According to RPBE//rev-vdW-DF2, the reaction Hf(N(CH3)2)2(NH2)(Cp)* → Hf(N(CH3)2)2(Cp)* + NH2* on Hf/N-terminated HfN(100) has a transition-state energy relative to the adsorbed reactant of 0.79 eV.
At the r²SCAN+rVV10//rev-vdW-DF2 level, SiH2I2* dissociation to SiHI2* + H* on the (111) face of Si-terminated CoSi2 carrying 1.3 ⁱPr-amd per nm² (1.49 nm² cell, iPr-amd: N,N'-diisopropylacetamidinate) (remark: the same calculation in rev-vdW-DF2 missed its lab check on clean surfaces' barriers; the barrier may be too low, as DFT didn't follow the whole path) shows a transition-state energy relative to the adsorbed reactant of 0.52 eV, a reverse activation energy relative to the separately adsorbed products of 1.59 eV and a transition-state energy relative to the gas-phase reactant of -0.01 eV.
At the optB88-vdW//rev-vdW-DF2 level, the H-transfer step from adsorbed CNH to the Pt(111) surface, CNH* → CN* + H* (remark: the same calculation in rev-vdW-DF2 missed its lab check) shows a transition-state energy relative to the adsorbed reactant of 1.19 eV.
According to RPBE//rev-vdW-DF2, the loss of one Cl atom from adsorbed MoCl5 to the Mo(321) surface, leaving MoCl4* and Cl*, at a silicon precoverage of 5.4 atoms per nm² (lateral cell area: 1.11 nm²) (remark: an adsorbed state may be short-lived; it may split as it lands) has a transition-state energy relative to the adsorbed reactant of 0.07 eV.
At the r²SCAN+rVV10//rev-vdW-DF2 level, HCHO* → HCO* + H* on Rh(111) precovered with 3.0 CH2CHCH2/nm² (lateral cell area: 1.01 nm²) (remark: the same calculation in rev-vdW-DF2 missed its lab check on clean surfaces' barriers; the slab's lower magnetic state isn't used) shows a transition-state energy relative to the adsorbed reactant of 0.05 eV, a reverse activation energy relative to the separately adsorbed products of 0.69 eV and a transition-state energy relative to that on the clean surface, both referenced to the gas phase of -0.05 eV.
At the r²SCAN+rVV10//rev-vdW-DF2 level, SiH3CH3* → CH3* + SiH3* on Si-terminated NbSi2(10-12) with 7.8 CH3O nm⁻² preadsorbed (lateral cell area: 1.53 nm²) (remark: the same calculation in rev-vdW-DF2 missed its lab check on clean surfaces' barriers; the surface itself rearranges; an adsorbed state may be short-lived; the layer rearranges into a higher form than its reference, and a lower one may exist; only an estimate, as no saddle converged) shows a transition-state energy relative to the adsorbed reactant of 2.36 eV.
At the r²SCAN+rVV10//rev-vdW-DF2 level, the reaction CH3CH2I* → C2H5* + I* on Ru(0001) precovered with 1.3 dmpd per nm² (1.59 nm² cell, dmpd: 2,4-dimethylpentadienyl) (remark: the same calculation in rev-vdW-DF2 missed its lab check on clean surfaces' barriers; further bonds break past the saddle) shows a transition-state energy relative to the adsorbed reactant of 0.22 eV and a reverse activation energy relative to the separately adsorbed products of 1.96 eV.
At the RPBE//rev-vdW-DF2 level, the TaF* to Ta* + F* step over Si-terminated TaSi2(10-12) pre-covered by Cl at 3.9 per nm² (lateral cell area: 1.53 nm²) shows a transition-state energy relative to the adsorbed reactant of 1.27 eV and a transition-state energy relative to that on the clean surface, both referenced to the gas phase of 0.22 eV.
According to r²SCAN+rVV10//rev-vdW-DF2, the reaction Zr(CH3)2Cp2* → Zr(cyclo[CCHCHCHCH])(CH3)2(Cp)* + H* on Si-terminated ZrSi2(021) (axes c < a < b) (remark: the same calculation in rev-vdW-DF2 missed its lab check; a lower path, on which other bonds change too, may exist) has a transition-state energy relative to the adsorbed reactant of 1.24 eV and a transition-state energy relative to the gas-phase reactant of -0.18 eV.
At the RPBE//rev-vdW-DF2 level, the reaction Zr(CH3NCH2)(N(CH3)2)* → Zr(N(CH3)2)* + CH3NCH2* on Al-terminated D023-ZrAl3(110) shows a transition-state energy relative to the adsorbed reactant of 1.01 eV.
According to rev-vdW-DF2, IrO(CH2CHCH2)* → IrO* + CH2CHCH2* on Ir(100) (remark: this method missed its lab check; DFT didn't follow the whole path) has a transition-state energy relative to the adsorbed reactant of 0.93 eV.
At the RPBE//rev-vdW-DF2 level, the CHCHCHC* → CHCHCC* + H* step on the (001) face of Al/Cu-terminated η2-CuAl, indexed with b < c < a shows a transition-state energy relative to the adsorbed reactant of 1.95 eV.
According to rev-vdW-DF2, the elementary step CHCHCCHCHCHC* → CHCCHCHCHC* + CH* over (Ni,Si)-terminated NiSi(010) indexed with b < a < c (remark: this method missed its lab check; the surface itself rearranges; the barrier may be too low, as DFT didn't follow the whole path) has a transition-state energy relative to the adsorbed reactant of 1.33 eV.
According to r²SCAN+rVV10//rev-vdW-DF2, Al(CH3)2Cl(ads) → Al(CH3)Cl(ads) + CH3(ads) on θ-CuAl2(001) (Al-terminated, I precoverage 6.8 nm⁻²) (lateral cell area: 1.46 nm²) (remark: the same calculation in rev-vdW-DF2 missed its lab check on clean surfaces' barriers; the saddle has no imaginary mode on a rigid slab; the surface itself rearranges; the layer rearranges into a higher form than its reference, and a lower one may exist) has a transition-state energy relative to the adsorbed reactant of 1.34 eV and a transition-state energy relative to the gas-phase reactant of 0.69 eV.
According to optB88-vdW//rev-vdW-DF2, the reaction Ni(tmeda)Cl2* → Ni(tmeda)Cl* + Cl* on Al/Ni-terminated NiAl(110) precovered with 21.9 Ni per nm² (1.64 nm² cell, tmeda: tetramethylethylenediamine) (remark: the same calculation in rev-vdW-DF2 missed its lab check on clean surfaces' barriers; the program warned about an electronic state; an adsorbed state may be short-lived; further bonds break past the saddle) has a transition-state energy relative to the adsorbed reactant of 0.06 eV.
According to r²SCAN+rVV10//rev-vdW-DF2, the reaction SiH2I2* → SiH2I* + I* on Si-terminated Mo3Si(110) precovered with 5.9 I per nm² (1.35 nm² cell) (remark: the same calculation in rev-vdW-DF2 missed its lab check on clean surfaces' barriers; only an estimate, as no saddle converged) has a transition-state energy relative to the adsorbed reactant of 1.94 eV and a reverse activation energy relative to the separately adsorbed products of 0.57 eV.
According to r²SCAN+rVV10//rev-vdW-DF2, the reaction Ru(chd)(CO)3* → Ru(cyclo[CH2CHCHCHCHCH])(CO)3* + H* on Ru/Si-terminated CsCl-type RuSi(110) (chd: 1,3-cyclohexadiene) (remark: the same calculation in rev-vdW-DF2 missed its lab check; the barrier may be too low, as DFT didn't follow the whole path; the barrier may be far too high, as the path may not begin at the reactant's lowest pose) has a transition-state energy relative to the adsorbed reactant of 2.19 eV.
At the optB88-vdW//rev-vdW-DF2 level, the reaction AlH(CH3)2* → Al(CH3)2* + H* on Al-terminated RuAl(100) precovered with 6.5 CH3 per nm² (1.07 nm² cell) (remark: the same calculation in rev-vdW-DF2 missed its lab check on clean surfaces' barriers; the barrier may be too high, as the path starts above the reactants' lowest state; the layer rearranges into a higher form than its reference, and a lower one may exist) shows a transition-state energy relative to the adsorbed reactant of 1.57 eV, a transition-state energy relative to the gas-phase reactant of 0.38 eV and a transition-state energy relative to that on the clean surface, both referenced to the gas phase of 1.31 eV.
At the rev-vdW-DF2 level, *AlH(CH3) → *AlH + *CH3 on the Al-terminated (10-11) facet of Ni2Al3 (remark: this method missed its lab check) shows a transition-state energy relative to the adsorbed reactant of 0.57 eV.
At the optB88-vdW//rev-vdW-DF2 level, the elementary step WO2Cl2* → WO2Cl* + Cl* on the Si termination of tetragonal WSi2(112) at 5.6 nm⁻² I precoverage (lateral cell area: 1.24 nm²) (remark: the same calculation in rev-vdW-DF2 missed its lab check on clean surfaces' barriers; the surface itself rearranges; the layer rearranges into a lower form than its reference; an adsorbed state may be short-lived; the saddle has no imaginary mode on a rigid slab; counts from the reactant's rearranged layer; the top may be too high, as its layer is in a higher form than the reactant's; may include a further rebuilding of the surface) shows a transition-state energy relative to the adsorbed reactant of 0.52 eV.
At the RPBE//rev-vdW-DF2 level, dissociation of adsorbed NiCl2 into adsorbed NiCl and adsorbed Cl on Ni-terminated δ-Ni2Si(100), axes ordered b < a < c, at a N(CH3)2 precoverage of 3.8 nm⁻² (lateral cell area: 1.05 nm²) (remark: the surface itself rearranges; the layer rearranges into a higher form than its reference, and a lower one may exist) shows a transition-state energy relative to the adsorbed reactant of 0.03 eV, a transition-state energy relative to the gas-phase reactant of -1.07 eV and a transition-state energy relative to that on the clean surface, both referenced to the gas phase of 1.45 eV.
According to r²SCAN+rVV10//rev-vdW-DF2, the reaction Ti(N(CH3)2)3(Cp)* → Ti(N(CH3)2)3* + (Cp)* on Si-terminated C49-TiSi2(021) (axes a < c < b) (remark: the same calculation in rev-vdW-DF2 missed its lab check; only an estimate, as no saddle converged) has a transition-state energy relative to the adsorbed reactant of 0.86 eV and a transition-state energy relative to the gas-phase reactant of -0.54 eV.
At the optB88-vdW//rev-vdW-DF2 level, CoH(PF3)4* dissociation to Co(PF3)4* and H* on the Co/Si-terminated CoSi(100) surface with 14.1 preadsorbed Si atoms per nm² (lateral cell area: 1.56 nm²) (remark: the same calculation in rev-vdW-DF2 missed its lab check on clean surfaces' barriers; the surface itself rearranges) shows a transition-state energy relative to the adsorbed reactant of 0.15 eV and a transition-state energy relative to the gas-phase reactant of -0.70 eV.